DFT results

CCSD(T)//ωB97X-D3(BJ) gives formation of the NH2⁺ fragment ion via e⁻ + Ni(NH2) → Ni + NH2⁺ + 2e⁻ in the gas phase (remark: not checked against measurements; spin-contaminated) a thermochemical reaction threshold ΔE(0 K) of 14.01 eV.

CCSD(T)//ωB97X-D3(BJ) predicts that the gas-phase dissociative electron attachment e⁻ + SiH2(NEt2) → SiH(NEt2) + H⁻ (remark: not checked against measurements) has a thermochemical reaction threshold ΔE(0 K) of 1.37 eV.

CCSD(T)//ωB97X-D3(BJ) predicts that the H⁻ + CH3CF⁺ ion-pair channel of gas-phase CH3CHF under electron impact (parent molecule: 1-fluoroethyl radical) (remark: not checked against measurements) has a thermochemical reaction threshold ΔE(0 K) of 12.02 eV.

CCSD(T)//ωB97X-D3(BJ) predicts that dissociative electron attachment to gas-phase B(GeH3)Cl2 yielding B(GeH3)Cl⁻ + Cl (remark: not checked against measurements; a ground state's spin is unsure) has a thermochemical reaction threshold ΔE(0 K) of 3.91 eV.

ωB97M-V//ωB97X-D3(BJ) gives the MoCl⁺ + F + 2e⁻ channel in electron ionization of gaseous MoFCl (remark: not checked against measurements) a thermochemical reaction threshold ΔE(0 K) of 13.10 eV.

CCSD(T)//ωB97X-D3(BJ) predicts that the TaOI⁺ + I + 2e⁻ channel in electron ionization of gaseous TaOI2 (remark: not checked against measurements) has a thermochemical reaction threshold ΔE(0 K) of 11.40 eV.

ωB97M-V//ωB97X-D3(BJ) gives the gas-phase dissociative electron attachment e⁻ + SiCl2(OSiH3) → SiCl2 + SiH3O⁻ (remark: not checked against measurements) a thermochemical reaction threshold ΔE(0 K) of 0.44 eV.

ωB97M-V//ωB97X-D3(BJ) predicts that the gas-phase dissociative ionization e⁻ + CuH(vtms) → CuH + SiMe3(vinyl)⁺ + 2 e⁻ (vtms: vinyltrimethylsilane) (remark: not checked against measurements) has a thermochemical reaction threshold ΔE(0 K) of 10.27 eV.

r2SCAN-D4//ωB97X-D3(BJ) gives the SiF2Br⁺ + F + 2e⁻ channel in electron ionization of gaseous SiF3Br (remark: not checked against measurements) a thermochemical reaction threshold ΔE(0 K) of 15.17 eV.

r2SCAN-D4//ωB97X-D3(BJ) predicts that the gas-phase ion-pair formation e⁻ + MnCpF → MnCp⁺ + F⁻ + e⁻ (remark: not checked against measurements) has a thermochemical reaction threshold ΔE(0 K) of 8.97 eV.

PBE0-D3(BJ)//ωB97X-D3(BJ) predicts that the gas-phase dissociative electron attachment e⁻ + PbMe → Pb + CH3⁻ (remark: not checked against measurements; an atom's spin-orbit lowering may be too small) has a thermochemical reaction threshold ΔE(0 K) of 1.66 eV.

ωB97M-V//ωB97X-D3(BJ) predicts that the gas-phase dissociative electron attachment e⁻ + GaCl2(NHtBu) → GaCl(NHtBu) + Cl⁻ (remark: not checked against measurements) has a thermochemical reaction threshold ΔE(0 K) of 0.76 eV.

PBE0-D3(BJ)//ωB97X-D3(BJ) predicts that the reaction Co(CO)(NO)(N2)(g) + e⁻ → Co(CO)(N2)⁻(g) + NO(g) (remark: not checked against measurements) has a thermochemical reaction threshold ΔE(0 K) of 0.99 eV.

CCSD(T)//ωB97X-D3(BJ) predicts that the gas-phase dissociative electron attachment e⁻ + SiMe3Br → SiMe3 + Br⁻ (remark: not checked against measurements) has a thermochemical reaction threshold ΔE(0 K) of 1.04 eV.

B2GP-PLYP-D3(BJ)//ωB97X-D3(BJ) gives dissociative electron attachment to gas-phase B(SiH3)Cl2 yielding B(SiH3)Cl⁻ + Cl (remark: not checked against measurements; a ground state's spin is unsure) a thermochemical reaction threshold ΔE(0 K) of 4.21 eV.

PBE0-D3(BJ)//ωB97X-D3(BJ) predicts that the gas-phase ion-pair formation e⁻ + ScCl2(OiPr) → ScCl2⁻ + OiPr⁺ (rearranged) + e⁻ (remark: not checked against measurements) has a thermochemical reaction threshold ΔE(0 K) of 9.23 eV.

ωB97M-V//ωB97X-D3(BJ) gives the Hf(NH3)⁺ + Cl + 2e⁻ channel in electron ionization of gaseous HfCl(NH3) (remark: not checked against measurements) a thermochemical reaction threshold ΔE(0 K) of 10.81 eV.

CCSD(T)//ωB97X-D3(BJ) predicts that dissociative electron attachment to gas-phase AlH3(CO) yielding AlH2(CO)⁻ + H (remark: not checked against measurements; spin-contaminated) has a thermochemical reaction threshold ΔE(0 K) of 2.23 eV.

CCSD(T)//ωB97X-D3(BJ) predicts that the gas-phase dissociative ionization e⁻ + RhMe(CO) → RhMe⁺ + CO + 2 e⁻ (remark: not checked against measurements; some of this molecule's thresholds have a large triples correction; spin-contaminated) has a thermochemical reaction threshold ΔE(0 K) of 10.03 eV.

r2SCAN-D4//ωB97X-D3(BJ) gives the gas-phase dissociative ionization e⁻ + Sc(SiMe3)Cl2 → ScCl2⁺ + SiMe3 + 2 e⁻ (remark: not checked against measurements) a thermochemical reaction threshold ΔE(0 K) of 9.11 eV.

CCSD(T)//ωB97X-D3(BJ) gives the gas-phase ion-pair formation e⁻ + InMe(SiMe3) → InMe⁻ + SiMe3⁺ + e⁻ (remark: not checked against measurements) a thermochemical reaction threshold ΔE(0 K) of 7.14 eV.

ωB97M-V//ωB97X-D3(BJ) gives the dissociation of an isolated BHF molecule into BH and F⁻ upon capture of a free electron (remark: not checked against measurements) a thermochemical reaction threshold ΔE(0 K) of 2.95 eV.

PBE0-D3(BJ)//ωB97X-D3(BJ) gives the gas-phase dissociative ionization e⁻ + GaMe2(NH2) → GaMe(NH2) + CH3⁺ + 2 e⁻ (remark: not checked against measurements) a thermochemical reaction threshold ΔE(0 K) of 13.17 eV.

r2SCAN-D4//ωB97X-D3(BJ) gives the gas-phase ion-pair formation e⁻ + SiMe3(vinyl) → SiMe3⁺ + C2H3⁻ + e⁻ (remark: not checked against measurements) a thermochemical reaction threshold ΔE(0 K) of 9.78 eV.